Relaxed structures from a DFT study of these cases:
- an N vacancy with added F near the interface of Si3N4 on the polar faces of GaN
- an N vacancy near the interface of Si3N4 on the polar faces of GaN

They can include metastable forms and reference structures, such as a clean host or a free molecule. Learned potentials proposed many of the starting structures, and made any amorphous part.

A periodic cell (Ga75H21N145Si50, charge +1), relaxed in r2SCAN:
291
Lattice="11.4786 0 0 -0.4415 11.4701 0 -0.2932 -0.2245 23.9293" pbc="T T T"
H 7.254 10.272 0.018
N 10.207 1.212 0.475
N 0.07 6.561 0.605
N 9.214 4.386 0.692
N 1.724 0.401 0.847
N 7.03 1.943 0.802
N 3.879 2.687 0.838
N 0.801 3.534 0.844
N 6.165 4.962 0.788
N 10.575 9.6 0.79
N 4.355 11.048 0.778
N 3.082 5.751 0.861
N 8.337 7.332 0.924
N 5.294 8.052 0.901
N 2.196 8.823 0.856
N 7.455 10.376 1.003
Ga 8.774 2.478 1.259
Ga 9.27 10.943 1.319
Ga 3.416 0.871 1.441
Ga 0.448 1.648 1.377
Ga 5.725 3.147 1.411
Ga 10.981 4.828 1.444
Ga 4.775 6.237 1.423
Ga 1.817 6.999 1.399
Ga 10.169 7.807 1.359
Ga 0.873 10.155 1.392
Ga 6.57 0.249 1.451
Ga 2.621 4.056 1.466
Ga 7.879 5.538 1.473
Ga 3.946 9.311 1.499
Ga 7.03 8.591 1.557
N 0.385 1.722 3.348
N 8.82 2.49 3.277
N 10.129 7.826 3.32
N 9.245 10.919 3.3
N 6.558 0.18 3.404
N 3.501 0.93 3.399
N 5.677 3.244 3.373
N 2.594 3.985 3.411
N 10.991 4.805 3.361
N 7.899 5.534 3.391
N 4.832 6.3 3.391
N 1.716 7.068 3.375
N 3.931 9.347 3.418
N 0.838 10.105 3.368
N 7.025 8.595 3.462
Ga 1.71 0.432 3.986
Ga 10.117 1.221 3.988
Ga 7.035 1.982 3.956
Ga 3.923 2.715 4.024
Ga 0.829 3.489 4.008
Ga 9.232 4.25 3.99
Ga 6.121 5.015 4.019
Ga 3.046 5.785 3.994
Ga -0.032 6.58 4.025
Ga 8.373 7.32 4.019
Ga 2.143 8.845 4.026
Ga 10.555 9.629 3.974
Ga 7.48 10.411 4.001
Ga 5.249 8.068 4.055
Ga 4.365 11.142 4.052
N 7.018 1.984 5.931
N 9.226 4.269 5.942
N 10.546 9.638 5.937
N 1.704 0.45 5.963
N 10.111 1.219 5.954
N 3.911 2.736 5.979
N 0.823 3.502 5.965
N 6.123 5.029 5.964
N 3.032 5.796 5.959
N -0.055 6.572 5.974
N 8.354 7.338 5.961
N 5.236 8.089 5.991
N 2.141 8.865 5.976
N 7.468 10.408 5.956
N 4.351 11.153 6
Ga 6.569 0.205 6.58
Ga 3.456 0.963 6.621
Ga 0.397 1.723 6.625
Ga 8.776 2.485 6.575
Ga 5.679 3.241 6.583
Ga 2.588 4.016 6.603
Ga 10.991 4.777 6.595
Ga 7.893 5.546 6.557
Ga 4.792 6.296 6.597
Ga 1.723 7.078 6.597
Ga 10.114 7.872 6.595
Ga 7.011 8.619 6.561
Ga 3.902 9.365 6.604
Ga 0.825 10.147 6.616
Ga 9.234 10.908 6.592
N 6.547 0.201 8.546
N 8.763 2.497 8.529
N 5.658 3.251 8.539
N 7.877 5.568 8.499
N 1.716 7.09 8.546
N 6.99 8.631 8.511
N 3.886 9.36 8.55
N 3.447 0.977 8.587
N 0.403 1.727 8.607
N 2.578 4.025 8.566
N 10.991 4.784 8.553
N 4.782 6.3 8.551
N 10.107 7.907 8.551
N 0.829 10.156 8.593
N 9.231 10.917 8.553
Ga 9.197 4.299 9.117
Ga 6.121 5.029 9.145
Ga -0.058 6.598 9.128
Ga 8.329 7.358 9.092
Ga 5.224 8.092 9.125
Ga 7.458 10.409 9.131
Ga 10.095 1.236 9.182
Ga 6.989 1.994 9.151
Ga 3.894 2.764 9.223
Ga 0.84 3.514 9.248
Ga 3.011 5.802 9.204
Ga 2.13 8.861 9.224
Ga 4.317 11.144 9.151
Ga 1.715 0.443 9.297
Ga 10.558 9.687 9.261
N 9.162 4.344 11.049
N 8.313 7.397 11.024
N 10.073 1.262 11.125
N 6.969 1.99 11.111
N 6.119 5.021 11.1
N -0.088 6.636 11.052
N 5.228 8.078 11.084
N 7.452 10.414 11.096
N 4.275 11.1 11.097
N 3.88 2.788 11.194
N 2.998 5.812 11.159
N 2.133 8.835 11.191
N 1.735 0.43 11.313
N 0.825 3.537 11.255
N 10.571 9.754 11.293
Ga 6.491 0.184 11.609
Ga 10.931 4.858 11.624
Ga 6.981 8.628 11.598
Ga 8.75 2.555 11.678
Ga 7.848 5.644 11.687
Ga 4.783 6.285 11.703
Ga 10.068 7.923 11.677
Ga 3.519 0.985 11.833
Ga 5.663 3.258 11.765
Ga 1.651 7.049 11.803
Ga 3.904 9.305 11.758
Ga 9.159 11.01 11.823
Ga 0.354 1.722 11.867
Ga 2.585 4.081 11.977
Ga 0.929 10.096 12.051
H 4.027 1.15 13.429
H 0.211 1.526 13.408
N 6.266 -0.031 13.458
N 8.797 2.887 13.544
N 10.674 5.168 13.538
N 8.002 5.856 13.626
N 5.025 6.201 13.61
N 9.933 7.873 13.57
N 6.956 8.603 13.638
N 1.328 7.058 13.719
N 5.587 3.199 13.825
N 3.995 8.706 13.777
N 8.56 11.318 13.848
N 2.917 4.364 13.873
H -0.12 4.533 13.975
Si 9.016 4.549 14.044
N 1.565 9.716 14.024
H 6.553 3.445 14.07
Si -0.323 6.822 14.164
Si 8.382 7.479 14.169
Si 5.412 7.716 14.25
H 4.083 9.635 14.213
Si 7.002 10.441 14.178
Si 5.637 1.311 14.424
H 0.463 2.713 14.395
Si 4.544 4.718 14.368
H 9.338 10.904 14.413
Si 2.328 8.216 14.53
Si 8.746 1.57 14.679
N 0.531 3.385 15.168
N 7.18 1.479 15.401
Si 2.155 3.953 15.379
Si 0.979 10.467 15.377
N 1.699 0.681 15.592
N 9.081 4.262 15.696
N 10.736 10.656 15.669
N 4.828 0.567 15.828
N 10.094 1.735 15.795
N 3.375 2.84 15.916
N 10.887 6.748 15.857
N 8.354 7.909 15.854
N 6.731 10.274 15.853
N 5.572 7.717 15.973
Si 10.5 3.371 16.089
N 4.665 5.084 16.091
Si -0.004 0.809 16.231
N 2.792 7.756 16.221
Si 3.211 1.208 16.285
H 8.976 5.055 16.315
Si 6.522 0.306 16.505
Si 6.922 8.679 16.499
N 1.816 5.13 16.648
Si 4.254 6.778 16.647
Si 9.72 7.633 16.861
Si 0.247 5.68 16.958
N 1.193 9.661 16.98
Si 4.428 3.607 17.051
H 6.549 2.692 17.273
Si -0.413 10.21 17.31
N 10.88 4.163 17.526
N 5.641 2.566 17.719
Si 1.767 8.219 17.732
H 6.809 6.256 17.884
N 10.181 8.96 17.935
N -0.079 0.374 17.974
N 2.839 1.187 17.959
N 9.412 6.473 18.061
N 7.171 8.974 18.137
N 7.098 0.402 18.156
N 0.588 6.881 18.162
H 2.432 0.323 18.283
N 3.356 3.854 18.338
Si 2.574 5.32 18.261
N 3.851 6.51 18.302
Si 7.953 6.07 18.801
Si 9.881 3.902 18.948
Si 7.524 10.544 18.861
Si 2.622 2.507 19.019
Si 5.952 1.407 19.114
N 9.62 2.218 19.186
N 8.214 4.451 19.251
Si 10.707 6.576 19.25
Si 10.475 0.746 19.435
H 8.653 2.104 19.473
N 2.087 8.56 19.471
N 9.12 10.734 19.519
Si 6.736 8.326 19.687
Si 10.2 9.307 19.684
N 5.083 0.017 19.885
N 1.131 2.797 19.913
N 10.775 4.996 19.933
N 1.949 5.481 19.87
Si 4.453 6.59 20.01
N 5.131 8.174 20.102
N 5.433 5.029 20.245
N 7.633 6.991 20.236
N 3.725 2.311 20.289
N 10.125 7.742 20.339
N 6.811 9.959 20.302
N 6.344 2.58 20.358
N 2.23 0.239 20.511
Si 7.053 4.142 20.454
Si 0.799 4.426 20.516
Si 1.805 9.964 20.533
Si 2.231 7.066 20.603
N 0.065 9.862 20.626
Si 3.851 0.703 20.828
Si 4.821 3.463 20.755
Si 4.952 9.861 20.751
Si 1.173 1.476 21.105
H -0.277 10.695 21.122
N 11.04 0.86 21.215
Si 8.862 7.406 21.468
N 3.287 9.869 21.601
H 0.538 8.197 21.722
N 0.987 7.292 21.89
Si 7.394 10.169 21.923
N 8.411 0.354 22.176
N 7.397 4.355 22.179
N 0.71 4.73 22.246
N 8.372 8.821 22.26
N 4.53 3.669 22.439
N 9.621 6.034 22.387
N 5.651 10.173 22.39
N 4.159 0.906 22.501
Si 9.861 1.244 22.541
N 10.14 3.004 22.533
H 7.615 0.861 22.581
N 1.723 2.249 22.551
H 5.523 6.143 22.631
Si -0.091 6.176 22.735
Si 9.008 4.394 22.846
Si 3.478 2.381 23.04
Si 5.813 4.731 22.972
Si 4.148 10.794 22.958
Si 0.411 3.285 23.054
H 10.2 9.363 23.698
H 7.998 7.223 23.839
H 5.032 7.874 23.811
H 1.94 8.562 23.764

A periodic cell (Ga75H21N145Si50, net moment 1 μB), relaxed in r2SCAN:
291
Lattice="11.4786 0 0 -0.4415 11.4701 0 -0.2932 -0.2245 23.9293" pbc="T T T"
H 7.207 10.333 0.038
N 10.176 1.213 0.483
N -0.011 6.592 0.579
N 9.153 4.385 0.676
N 6.995 1.963 0.807
N 6.128 4.997 0.76
N 2.163 8.841 0.831
N 10.542 9.62 0.789
N 4.332 11.087 0.826
N 1.696 0.417 0.856
N 3.831 2.71 0.874
N 0.739 3.537 0.88
N 3.041 5.764 0.859
N 8.298 7.354 0.933
N 5.258 8.076 0.885
N 7.421 10.404 1.023
Ga 8.743 2.487 1.255
Ga 9.239 10.96 1.325
Ga 0.408 1.652 1.395
Ga 5.693 3.178 1.4
Ga 10.919 4.85 1.433
Ga 4.737 6.26 1.405
Ga 1.762 7.013 1.356
Ga 10.122 7.833 1.363
Ga 0.842 10.17 1.388
Ga 6.547 0.28 1.483
Ga 3.379 0.894 1.471
Ga 2.566 4.078 1.475
Ga 7.84 5.561 1.457
Ga 3.912 9.329 1.493
Ga 6.994 8.614 1.551
N 8.8 2.508 3.273
N 10.959 4.83 3.349
N 1.686 7.089 3.344
N 10.105 7.849 3.319
N 9.226 10.938 3.302
N 6.542 0.205 3.423
N 3.477 0.951 3.415
N 0.362 1.737 3.358
N 5.658 3.27 3.364
N 2.565 4.007 3.414
N 7.876 5.554 3.377
N 4.811 6.322 3.374
N 3.908 9.365 3.41
N 0.817 10.123 3.362
N 7.002 8.617 3.457
Ga 1.687 0.449 3.993
Ga 10.093 1.24 3.993
Ga 7.017 2.011 3.959
Ga 3.904 2.744 4.02
Ga 0.799 3.512 4.002
Ga 9.206 4.271 3.986
Ga 6.103 5.039 4.011
Ga 3.021 5.812 3.974
Ga -0.055 6.6 4.015
Ga 8.35 7.338 4.011
Ga 5.231 8.087 4.046
Ga 2.12 8.859 4.014
Ga 10.535 9.648 3.975
Ga 7.464 10.429 4.004
Ga 4.347 11.16 4.05
N 7.016 2.01 5.927
N 9.219 4.29 5.933
N 3.026 5.82 5.936
N 8.351 7.355 5.949
N 10.537 9.659 5.93
N 1.693 0.471 5.959
N 10.1 1.242 5.953
N 3.908 2.763 5.968
N 0.811 3.525 5.955
N 6.124 5.053 5.952
N -0.064 6.59 5.962
N 5.236 8.111 5.977
N 2.134 8.884 5.96
N 7.467 10.428 5.953
N 4.349 11.174 5.989
Ga 6.569 0.228 6.572
Ga 3.453 0.985 6.602
Ga 0.387 1.748 6.622
Ga 8.773 2.511 6.58
Ga 5.678 3.267 6.578
Ga 2.579 4.04 6.587
Ga 10.98 4.798 6.595
Ga 7.894 5.568 6.56
Ga 4.787 6.316 6.578
Ga 1.715 7.095 6.583
Ga 10.109 7.891 6.591
Ga 7.016 8.637 6.556
Ga 3.901 9.385 6.587
Ga 0.817 10.165 6.608
Ga 9.232 10.931 6.596
N 6.565 0.227 8.528
N 8.777 2.527 8.529
N 5.677 3.278 8.526
N 2.582 4.045 8.542
N 10.992 4.803 8.549
N 7.901 5.591 8.5
N 4.795 6.319 8.52
N 1.72 7.102 8.523
N 10.118 7.928 8.54
N 7.02 8.65 8.498
N 3.904 9.381 8.522
N 3.457 0.998 8.551
N 0.402 1.757 8.594
N 0.831 10.175 8.573
N 9.245 10.945 8.551
Ga 7.009 2.018 9.149
Ga 6.141 5.063 9.133
Ga -0.055 6.614 9.123
Ga 8.351 7.378 9.114
Ga 5.251 8.111 9.096
Ga 7.472 10.432 9.127
Ga 4.331 11.172 9.125
Ga 10.101 1.264 9.193
Ga 3.906 2.782 9.19
Ga 0.846 3.541 9.245
Ga 9.209 4.318 9.153
Ga 3.028 5.82 9.181
Ga 2.144 8.879 9.183
Ga 1.723 0.472 9.264
Ga 10.564 9.702 9.263
N -0.075 6.643 11.039
N 8.363 7.413 11.044
N 5.285 8.097 11.028
N 10.083 1.296 11.138
N 7.003 2.017 11.102
N 3.913 2.803 11.136
N 9.191 4.355 11.093
N 6.159 5.068 11.075
N 3.03 5.83 11.125
N 2.163 8.852 11.127
N 7.481 10.445 11.083
N 4.305 11.136 11.055
N 1.745 0.466 11.24
N 0.849 3.563 11.246
N 10.581 9.766 11.289
Ga 6.511 0.206 11.594
Ga 7.027 8.652 11.611
Ga 8.764 2.575 11.747
Ga 5.685 3.302 11.692
Ga 10.963 4.881 11.674
Ga 7.88 5.669 11.731
Ga 4.813 6.328 11.684
Ga 1.669 7.063 11.739
Ga 10.117 7.929 11.736
Ga 3.954 9.332 11.667
Ga 3.525 1.005 11.835
Ga 9.18 11.04 11.831
Ga 0.383 1.744 11.854
Ga 2.633 4.083 11.933
Ga 0.958 10.138 11.963
H 3.952 1.154 13.398
H 0.231 1.522 13.385
N 6.358 0.06 13.461
N 8.781 2.904 13.642
N 10.744 5.177 13.602
N 5.039 6.249 13.576
N 1.379 7.105 13.649
N 10.028 7.849 13.634
N 7.057 8.659 13.603
N 4.071 8.795 13.601
N 5.728 3.318 13.724
N 8.059 5.874 13.672
N 3.031 4.278 13.805
N 9.04 -0.103 13.901
H 6.697 3.604 13.904
N 1.583 9.829 13.862
H -0.064 4.508 14.029
H 4.156 9.721 14.043
Si 9.078 4.579 14.126
Si 8.446 7.518 14.21
Si 7.056 10.46 14.187
Si 5.771 1.488 14.336
Si 4.626 4.745 14.311
Si -0.216 6.822 14.274
Si 5.433 7.747 14.293
Si 2.39 8.322 14.293
H 0.566 2.622 14.502
H 9.367 10.925 14.451
Si 8.736 1.583 14.796
N 0.608 3.403 15.16
Si 0.97 10.593 15.206
Si 2.245 3.938 15.306
N 1.584 0.796 15.524
N 7.102 1.462 15.531
N 10.782 10.563 15.716
N 9.216 4.309 15.78
N 10.121 1.763 15.888
N 3.386 2.706 15.947
N 5.679 7.75 15.916
N 8.484 7.947 15.887
N 2.98 7.977 15.884
N 6.8 10.272 15.858
N 4.611 5.006 16.049
N -0.379 6.788 16.026
Si 10.642 3.411 16.148
Si -0.057 0.729 16.304
N 2.007 5.374 16.327
Si 3.066 1.088 16.406
H 9.139 5.107 16.402
N 4.013 11.206 16.417
Si 6.967 8.631 16.47
Si 6.37 0.126 16.557
Si 3.468 6.371 16.552
N 1.534 9.94 16.773
Si 9.827 7.617 16.911
Si 3.216 9.53 16.86
Si 4.375 3.546 17.043
H 6.434 2.488 17.202
Si 0.542 5.745 17.167
Si -0.097 10.105 17.31
N 11.089 4.179 17.594
N 5.546 2.39 17.701
H 6.732 6.124 17.806
N -0.001 0.248 18.019
N 2.594 1.314 18.021
N 10.47 8.882 17.97
N 9.341 6.442 18.07
N 7.158 8.915 18.144
N 7.076 0.307 18.186
N 3.777 6.667 18.248
N 3.344 3.991 18.338
H 2.159 0.521 18.467
H 8.742 1.981 18.719
N 0.574 6.672 18.656
Si 7.847 6.016 18.764
Si 3.631 8.3 18.81
Si 7.516 10.457 18.889
Si 2.592 2.65 19.041
Si 9.996 3.841 18.987
Si 5.944 1.304 19.116
N 9.676 2.146 19.09
N 8.251 4.404 19.25
Si 3.797 5.301 19.343
Si 10.482 0.659 19.422
Si 10.508 6.45 19.359
N 9.118 10.658 19.505
Si 6.535 8.285 19.64
Si 10.2 9.249 19.66
N 2.193 8.571 19.758
N 5.008 0.008 19.909
N 4.87 8.458 19.946
N 1.155 2.868 20.001
N 5.317 4.713 20.092
N 10.788 4.896 20.08
Si 1.522 7.037 20.124
N 7.39 6.923 20.219
N 3.688 2.271 20.286
N 2.351 5.525 20.337
N 9.868 7.724 20.311
N 6.792 9.893 20.343
N 6.409 2.392 20.395
Si 7.036 4.006 20.376
N 2.15 0.207 20.589
Si 0.931 4.473 20.649
N 0.019 9.777 20.717
Si 1.77 9.943 20.765
Si 4.951 9.987 20.806
Si 3.768 0.673 20.866
Si 4.899 3.215 20.859
Si 1.136 1.493 21.133
N 11.009 0.854 21.199
H -0.354 10.615 21.182
Si 8.65 7.361 21.46
H 0.164 8.145 21.602
N 0.631 7.238 21.674
N 3.265 9.97 21.75
Si 7.364 10.122 21.955
N 7.312 4.291 22.123
N 8.412 0.292 22.191
N 0.637 4.741 22.355
N 9.464 5.992 22.377
N 8.23 8.728 22.354
N 5.638 10.244 22.433
H 7.603 0.814 22.545
N 4.127 0.954 22.527
Si 9.829 1.226 22.53
N 10.077 2.977 22.546
N 4.535 3.608 22.481
H 5.455 6.114 22.518
N 1.665 2.258 22.594
Si -0.262 6.157 22.706
Si 8.915 4.353 22.818
Si 5.77 4.733 22.94
Si 4.133 10.86 23.021
Si 3.418 2.396 23.084
Si 0.335 3.279 23.096
H 1.929 8.613 23.74
H 10.173 9.374 23.698
H 4.999 7.9 23.795
H 7.969 7.285 23.851

A periodic cell (Ga75H21N145Si50, net moment 1 μB), relaxed in r2SCAN:
291
Lattice="11.4786 0 0 -0.4415 11.4701 0 -0.2932 -0.2245 23.9293" pbc="T T T"
H 7.21 10.315 0.033
N 10.17 1.201 0.473
N -0.015 6.583 0.57
N 9.147 4.377 0.672
N 6.987 1.952 0.803
N 6.122 4.985 0.764
N 2.159 8.83 0.831
N 10.537 9.61 0.786
N 4.325 11.069 0.825
N 1.692 0.405 0.854
N 3.816 2.693 0.882
N 0.731 3.525 0.875
N 3.036 5.752 0.854
N 8.292 7.343 0.931
N 5.254 8.063 0.887
N 7.416 10.392 1.018
Ga 8.734 2.477 1.253
Ga 9.233 10.95 1.323
Ga 0.402 1.639 1.392
Ga 5.684 3.165 1.401
Ga 10.914 4.84 1.429
Ga 4.731 6.248 1.41
Ga 1.759 7.002 1.354
Ga 10.117 7.823 1.36
Ga 0.837 10.158 1.39
Ga 6.542 0.267 1.479
Ga 3.373 0.877 1.478
Ga 2.559 4.069 1.477
Ga 7.834 5.551 1.459
Ga 3.908 9.315 1.499
Ga 6.989 8.603 1.553
N 8.796 2.498 3.271
N 10.956 4.821 3.345
N 1.685 7.08 3.341
N 10.101 7.841 3.314
N 9.221 10.929 3.299
N 6.539 0.195 3.42
N 3.476 0.939 3.419
N 0.358 1.727 3.356
N 5.654 3.258 3.364
N 2.563 3.998 3.414
N 7.871 5.545 3.378
N 4.807 6.312 3.377
N 3.907 9.355 3.414
N 0.815 10.112 3.361
N 6.998 8.608 3.457
Ga 1.685 0.439 3.994
Ga 10.088 1.23 3.993
Ga 7.013 2 3.963
Ga 3.902 2.733 4.024
Ga 0.798 3.503 3.999
Ga 9.203 4.262 3.986
Ga 6.098 5.028 4.013
Ga 3.019 5.803 3.979
Ga -0.057 6.594 4.01
Ga 8.347 7.33 4.012
Ga 2.12 8.85 4.016
Ga 10.53 9.64 3.974
Ga 7.46 10.42 4.006
Ga 5.229 8.077 4.053
Ga 4.348 11.15 4.058
N 7.013 2 5.93
N 0.815 3.519 5.949
N 9.218 4.284 5.932
N 3.028 5.811 5.939
N 8.348 7.35 5.949
N 10.534 9.653 5.928
N 1.696 0.462 5.958
N 10.098 1.231 5.952
N 3.91 2.754 5.972
N 6.12 5.042 5.953
N -0.062 6.588 5.954
N 5.236 8.102 5.983
N 2.137 8.878 5.96
N 7.463 10.422 5.953
N 4.353 11.167 5.996
Ga 6.571 0.22 6.59
Ga 3.456 0.977 6.609
Ga 0.388 1.741 6.611
Ga 8.771 2.503 6.58
Ga 5.679 3.258 6.588
Ga 2.584 4.032 6.594
Ga 10.986 4.795 6.582
Ga 7.887 5.563 6.559
Ga 4.79 6.307 6.588
Ga 1.718 7.089 6.581
Ga 10.107 7.884 6.588
Ga 7.014 8.634 6.566
Ga 3.903 9.379 6.597
Ga 0.815 10.156 6.604
Ga 9.225 10.919 6.602
N 6.57 0.223 8.55
N 8.778 2.521 8.528
N 5.681 3.267 8.539
N 11.007 4.806 8.53
N 7.89 5.589 8.495
N 4.802 6.309 8.53
N 1.73 7.099 8.518
N 10.119 7.922 8.533
N 7.018 8.651 8.505
N 3.911 9.38 8.532
N 3.463 0.994 8.558
N 0.408 1.752 8.575
N 2.593 4.039 8.551
N 0.829 10.165 8.565
N 9.233 10.929 8.558
Ga 9.22 4.327 9.114
Ga -0.046 6.618 9.115
Ga 8.349 7.377 9.116
Ga 5.257 8.103 9.111
Ga 4.337 11.172 9.149
Ga 1.723 0.462 9.25
Ga 10.111 1.251 9.172
Ga 7.013 2.013 9.171
Ga 3.913 2.774 9.211
Ga 0.851 3.534 9.232
Ga 6.14 5.048 9.156
Ga 3.034 5.819 9.187
Ga 2.147 8.876 9.18
Ga 7.463 10.42 9.175
Ga 10.562 9.695 9.263
N 9.22 4.381 11.034
N -0.056 6.66 11.029
N 8.363 7.41 11.032
N 5.282 8.085 11.036
N 10.105 1.278 11.105
N 7.025 2.022 11.138
N 6.155 5.04 11.112
N 3.037 5.835 11.132
N 2.168 8.854 11.123
N 7.459 10.433 11.144
N 4.309 11.143 11.08
N 1.738 0.453 11.211
N 3.922 2.792 11.167
N 0.855 3.558 11.233
N 10.579 9.762 11.288
Ga 10.983 4.895 11.64
Ga 6.506 0.211 11.669
Ga 8.819 2.599 11.666
Ga 7.895 5.656 11.711
Ga 4.822 6.32 11.712
Ga 10.109 7.926 11.729
Ga 7.02 8.625 11.698
Ga 3.959 9.328 11.656
Ga 0.39 1.733 11.833
Ga 5.69 3.273 11.753
Ga 1.68 7.073 11.751
Ga 9.174 11.036 11.832
Ga 3.499 0.991 11.851
Ga 2.632 4.088 11.921
Ga 0.956 10.134 11.946
H 3.642 1.119 13.411
H 0.311 1.507 13.377
N 6.21 0.165 13.513
N 9.1 2.983 13.501
N 10.833 5.241 13.575
N 8.104 5.783 13.635
N 5.016 6.234 13.623
N 10.002 7.843 13.628
N 7.005 8.323 13.592
N 4.095 8.805 13.61
N 1.399 7.146 13.668
N 2.981 4.339 13.797
N 9.167 0.059 13.856
N 5.641 3.274 13.891
N 1.617 9.835 13.854
H 0.024 4.569 13.987
H 4.232 9.761 13.971
H 6.603 3.595 14.067
Si 9.211 4.599 14.062
Si 8.404 7.438 14.149
Si 5.481 7.76 14.227
Si -0.204 6.867 14.262
Si 2.434 8.341 14.311
H 0.542 2.664 14.448
Si 4.562 4.769 14.355
H 9.427 10.994 14.421
Si 7.103 11.294 14.521
Si 5.808 1.517 14.564
Si 9.008 1.765 14.673
N 0.605 3.426 15.127
N 7.426 1.486 15.238
Si 1.014 10.562 15.208
Si 2.192 4.012 15.281
N 1.673 0.756 15.574
N 9.253 4.29 15.72
N 10.792 10.612 15.667
N 4.822 0.702 15.818
N 10.231 1.805 15.907
N 3.014 7.891 15.899
N 8.444 7.857 15.86
N 6.851 10.346 15.867
N 3.333 2.892 15.951
N -0.399 6.8 16.019
N 5.57 8.011 15.95
N 4.593 5.096 16.087
Si 10.684 3.448 16.154
Si 0.009 0.747 16.31
Si 3.168 1.272 16.287
H 9.061 5.051 16.361
N 1.925 5.37 16.356
Si 7.067 8.716 16.404
Si 3.361 6.285 16.618
Si 4.227 8.939 16.735
Si 5.457 11.06 16.722
N 1.55 9.932 16.787
Si 9.792 7.583 16.895
H 6.366 2.381 17.102
Si 4.388 3.633 17.079
Si 0.482 5.764 17.186
Si -0.146 10.108 17.272
N 11.076 4.203 17.606
N 5.61 2.586 17.756
H 6.717 6.111 17.803
N 10.411 8.884 17.917
N 0.031 0.25 18.012
N 2.784 1.26 17.957
N 6.899 0.251 18.127
N 9.328 6.424 18.074
N 7.129 8.929 18.109
H 2.358 0.414 18.308
N 3.741 6.573 18.3
N 3.323 3.966 18.371
H 8.766 1.979 18.599
N 0.544 6.686 18.666
Si 7.831 5.999 18.764
Si 3.682 8.21 18.837
Si 7.457 10.489 18.854
Si 2.621 2.581 19.025
Si 9.969 3.84 18.986
Si 5.895 1.34 19.092
N 9.664 2.141 19.053
N 8.234 4.394 19.256
Si 10.474 0.661 19.401
Si 3.774 5.242 19.406
Si 10.487 6.445 19.375
N 9.082 10.679 19.441
Si 6.541 8.284 19.636
Si 10.161 9.252 19.614
N 2.217 8.556 19.713
N 4.982 -0.005 19.903
N 1.16 2.836 19.964
N 4.886 8.397 20.012
N 5.3 4.687 20.14
N 10.774 4.881 20.08
Si 1.515 7.033 20.115
N 7.389 6.916 20.206
N 3.692 2.241 20.297
N 9.846 7.736 20.298
N 6.781 9.896 20.322
N 6.405 2.362 20.415
Si 7.017 3.984 20.381
N 2.319 5.508 20.356
N 2.135 0.199 20.558
Si 0.919 4.445 20.637
N 0.01 9.775 20.631
Si 1.764 9.934 20.705
Si 4.936 9.97 20.799
Si 3.751 0.636 20.88
Si 4.899 3.176 20.894
Si 1.124 1.478 21.112
H -0.356 10.607 21.113
N 10.992 0.847 21.175
Si 8.638 7.36 21.455
H 0.136 8.14 21.582
N 0.615 7.241 21.658
N 3.247 9.972 21.724
Si 7.344 10.121 21.941
N 7.301 4.282 22.124
N 8.399 0.286 22.18
N 0.62 4.726 22.345
N 8.21 8.727 22.341
N 9.455 5.99 22.367
N 5.623 10.236 22.422
H 7.588 0.815 22.518
N 4.103 0.934 22.538
Si 9.816 1.216 22.521
N 10.063 2.966 22.537
N 4.523 3.583 22.505
H 5.435 6.1 22.525
N 1.647 2.245 22.578
Si -0.268 6.149 22.698
Si 8.905 4.346 22.816
Si 5.757 4.721 22.946
Si 4.119 10.841 23.019
Si 3.397 2.376 23.094
Si 0.321 3.266 23.091
H 1.926 8.606 23.739
H 10.172 9.368 23.694
H 7.959 7.269 23.848
H 4.994 7.885 23.796
